{"compound": "tetragonal CrO", "space_group": "P4/mbm", "method": "r2SCAN+U", "max. atomic moment [Bohr magnetons]": 2.98, "volume magnetization μ0M [T]": 0.00, "energy of the lowest non-ferromagnetic order relative to the ferromagnetic state [meV per magnetic atom]": -269}
{"compound": "Li5CuTe3", "space_group": "Imm2", "method": "HSE06", "calculated band gap [eV]": 2.75}
{"compound": "hexagonal BaPb5", "space_group": "P6/mmm", "method": "r2SCAN+rVV10", "ΔEf [eV atom⁻¹]": -0.33}
{"compound": "orthorhombic Cl4Re", "space_group": "Cmce", "method": "r2SCAN+rVV10", "net magnetization [μ_B/atom]": 0.00}